Calculated properties

Crystal & System & Functional & Remark & Result \\
\hline
RP-structured Sr$_{3}$Ti$_{2}$O$_{7}$ & coherent (001) epitaxy on SrRuO$_{3}$, no misfit relaxation, film symmetry I4/mmm & r2SCAN+rVV10 & not checked against measurements & mean distance between strontium and its coordinating neighbours 2.693 Å; minimum bond length around Sr 2.469 Å; effective co-ordination number of strontium 9.7; max. Sr displacement from ideal site 0.01 Å; mean distance between titanium and its coordinating neighbours 1.956 Å; minimum bond length around Ti 1.946 Å \\
(Ga, F) co-substituted perovskite SrTiO$_{3}$ (1 Ga on Ti sites and 1 F on O sites per 8 formula units) & min-energy config. found, stress = 0, SG Pm & r2SCAN+rVV10 & not checked against measurements; its symmetry isn't settled & mean distance between strontium and its coordinating neighbours 2.737 Å; minimum bond length around Sr 2.605 Å; effective co-ordination number of strontium 11.5; max. Sr displacement from ideal site 0.08 Å; mean distance between titanium and its coordinating neighbours 1.945 Å; minimum bond length around Ti 1.797 Å \\
SrTiO$_{3}$/BaZrO$_{3}$ superlattice (perovskite structure, (111) orientation) & 3 and 1 cation planes in turn, stress-free, space group R3 & r2SCAN+rVV10 & not checked against measurements & mean distance between strontium and its coordinating neighbours 2.775 Å; minimum bond length around Sr 2.642 Å; effective co-ordination number of strontium 11.3; max. Sr displacement from ideal site 0.14 Å; mean distance between barium and its coordinating neighbours 2.830 Å; minimum bond length around Ba 2.743 Å \\
(La, Al) co-substituted perovskite SrTiO$_{3}$ (1 La on Sr sites and 1 Al on Ti sites per 4 formula units) & coherent epitaxial (001) film on LaNiO$_{3}$, most stable of the arrangements tested, P2 structure & r2SCAN+rVV10 & not checked against measurements; for one orientation of the dopants & mean distance between strontium and its coordinating neighbours 2.689 Å; minimum bond length around Sr 2.575 Å; effective co-ordination number of strontium 11.1; max. Sr displacement from ideal site 0.09 Å; mean distance between lanthanum and its coordinating neighbours 2.648 Å; minimum bond length around La 2.533 Å \\
Ruddlesden-Popper Sr5Ti4O13 & (001) film at +1% biaxial strain, space group Cmc21 & r2SCAN+rVV10 & not checked against measurements; its symmetry isn't settled & mean distance between strontium and its coordinating neighbours 2.722 Å; minimum bond length around Sr 2.467 Å; effective co-ordination number of strontium 10.6; max. Sr displacement from ideal site 0.07 Å; mean distance between titanium and its coordinating neighbours 1.954 Å; minimum bond length around Ti 1.902 Å \\
perovskite modification of SrHfO$_{3}$ & P21/c phase, (111) film, biaxial strain of -2% & r2SCAN+rVV10 & not checked against measurements & mean distance between strontium and its coordinating neighbours 2.643 Å; minimum bond length around Sr 2.475 Å; effective co-ordination number of strontium 7.9; max. Sr displacement from ideal site 0.19 Å; mean distance between hafnium and its coordinating neighbours 2.066 Å; minimum bond length around Hf 2.059 Å \\
Sr-site co-substituted SrTiO$_{3}$ perovskite (1 La + 1 Li, 4-f.u. cell) & stress-free Cm structure, most stable atomic arrangement found & r2SCAN+rVV10 & not checked against measurements & mean distance between strontium and its coordinating neighbours 2.694 Å; minimum bond length around Sr 2.434 Å; effective co-ordination number of strontium 10.7; max. Sr displacement from ideal site 0.18 Å; mean distance between lithium and its coordinating neighbours 2.151 Å; minimum bond length around Li 2.103 Å \\
RP-structured Sr$_{3}$Ti$_{2}$O$_{7}$ & (001) film clamped to the lattice of LaNiO3, space group Ccce & r2SCAN+rVV10 & not checked against measurements & mean distance between strontium and its coordinating neighbours 2.664 Å; minimum bond length around Sr 2.497 Å; effective co-ordination number of strontium 9.6; max. Sr displacement from ideal site 0.05 Å; mean distance between titanium and its coordinating neighbours 1.932 Å; minimum bond length around Ti 1.908 Å \\